Calculations on tetragonal Ca2Ni4ZnAs3 (space group P-4m2) with r2SCAN meta-GGA yield an interband ε2 (3 eV) of 5.7 and an interband ε2 (5 eV) of 6.7.